First-principles data

Calculations on CdGeAsP (110) (Cc, no. 9) (a half-occupied layer of As termination above Cd, from the bulk band edges) with hybrid DFT (HSE06) yield a valence band maximum below the vacuum level of 4.69 eV. With hybrid DFT (HSE06), we obtain for Y2AgCuO4 (0001) (P-6m2, no. 187) (a half-occupied layer of Ag termination above O, from the bulk band edges) a valence band maximum below the vacuum level of 4.20 eV.